Al2TaSbO8 (No. 44) was studied in r2SCAN+rVV10, where its electron effective mass m* equals 0.81 m_0. When SiC (phase not stated) is measured, the electron mass is 0.6 m_e. 2H-SiC (P63mc) was studied in HSE06 with spin-orbit coupling where it matters, over all directions, where its electron effective mass m* equals 0.34 m_0. Within HSE06 with spin-orbit coupling where it matters, over all directions, PbAs2O6 (No. 162) is found to have an electron effective mass m* of 0.38 m_0. Sr16Ti6IrNbO32 (No. 2) was studied in r²SCAN, where its electron effective mass m* equals 1.21 m_0. normal spinel MgGa2O4 was studied in HSE06 with spin-orbit coupling where it matters, over all directions, where its electron effective mass m* equals 0.31 m_0. Within r2SCAN+rVV10, InNb4Te4Se4 (No. 160) is found to have an electron effective mass m* of 5.84 m_0. Within r2SCAN, over all directions, Si16C15N (No. 6) is found to have an electron effective mass m* of 0.48 m_0. AgAl3AsPS2 (Pmc21) was studied in r2SCAN, without spin-orbit coupling, over all directions, where its electron effective mass m* equals 0.46 m_0. Within r2SCAN+rVV10, MgO (Fm-3m) is found to have an electron effective mass m* of 0.38 m_0. Mg2ZnO3 (No. 71) was studied in r2SCAN, without spin-orbit coupling, over all directions, where its electron effective mass m* equals 0.33 m_0. Within r²SCAN, GaF3 (R-3c) is found to have an electron effective mass m* of 0.52 m_0. Within r2SCAN+rVV10, without spin-orbit coupling, over all directions, GeSi2O6 (No. 62) is found to have an electron effective mass m* of 0.46 m_0. Sr4BiO7 (P21) was studied in r2SCAN+rVV10, where its electron effective mass m* equals 9.50 m_0. NaDyO2 (No. 166) was studied in r2SCAN, over all directions, where its electron effective mass m* equals 0.45 m_0. Na2SrTeI2 (No. 129) was studied in r2SCAN+rVV10, where its electron effective mass m* equals 0.38 m_0. Li6CaTe4 (No. 137) was studied in r2SCAN, over all directions, where its electron effective mass m* equals 0.48 m_0.